Computed values

| Formula | Symmetry | System | Method | Remark | Result |
|---|---|---|---|---|---|
| rhombohedral Co3Al3Si | R-3m | Bi atom occupying a Si lattice site (Bi_Si), site fraction 1/4 | v2-sregTM | doubtful | net spin magnetic moment per cell 5.319 μB |
| KNaPb2Br6 | R3 | neutral Pb vacancy (site 2 of 2), 30-atom cell | LDA | - | net spin magnetic moment per cell 0.000 μB; maximum atom-resolved spin moment 0.000 μB |
| ZrTi2Fe3 | P4/mmm | Co substituting for Fe (next to 6 Fe, 4 Ti and 4 Zr), 1 in 12 | HSE06 | doubtful | net spin magnetic moment per cell 12.82 μB |
| monoclinic In2Si2O7 | C2/m | Rh atom occupying a Si lattice site (Rh_Si), site fraction 1/6 | r²SCAN | - | net spin magnetic moment per cell 1 μB; maximum atom-resolved spin moment 0.503 μB |
| monoclinic K2PbSeTe | P21/m | neutral missing Pb atom (v_Pb), 40-atom supercell | r2SCAN+rVV10 | doubtful: the moment doesn't fit the electron count, so bands are partly filled on this k-mesh | net spin magnetic moment per cell 1 μB; maximum atom-resolved spin moment 0.658 μB |
| orthorhombic Cu2HgSnS2Se2 | Fmm2 | Cl atom occupying a Se lattice site (Cl_Se), doped with 25% chlorine | MS-B86bl | - | net spin magnetic moment per cell 0.911 μB; maximum atom-resolved spin moment 0.169 μB |
| haydeeite (MgH6Cu3O6Cl2) | - | neutral Cl self-interstitial (Cl_i), 36-atom supercell | r²SCAN | - | net spin magnetic moment per cell 5 μB; maximum atom-resolved spin moment 0.594 μB |
| fergusonite LaNbO4 | - | Ru atom occupying a Nb lattice site (Ru_Nb), site fraction 1/4 | PBEsol | - | net spin magnetic moment per cell 1 μB; maximum atom-resolved spin moment 0.504 μB |
| hexagonal CoNiCu2 | P-6m2 | Fe atom occupying a Ni lattice site (Fe_Ni), site fraction 1/9 | SOGGA | doubtful | net spin magnetic moment per cell 18.68 μB |
| delafossite CuInO2 | R-3m | Ti atom occupying a Cu lattice site (Ti_Cu), site fraction 1/7 | PBEsol | doubtful: the moment doesn't fit the electron count, so bands are partly filled on this k-mesh | net spin magnetic moment per cell 1.889 μB; maximum atom-resolved spin moment 0.895 μB |
| tetragonal Li2RaGeSe4 | I-42m | neutral missing Ra atom (v_Ra), 32-atom supercell | PBEsol | doubtful: the moment doesn't fit the electron count, so bands are partly filled on this k-mesh | net spin magnetic moment per cell 1.121 μB; maximum atom-resolved spin moment 0.074 μB |
| chalcopyrite AgInS2 | I-42d | Mo atom occupying an Ag lattice site (Mo_Ag), site fraction 1/8 | mTASK | doubtful | net spin magnetic moment per cell 0.926 μB |